Computed values

We ran TM on Hf substituting for Sc (Hf_Sc) in Cl₅Cs₂Sc (P4/mmm, no. 123) (1 in every 4 substituted) and found that its total spin magnetic moment of the cell is 1 μB and its maximum site-projected spin moment is 0.350 μB.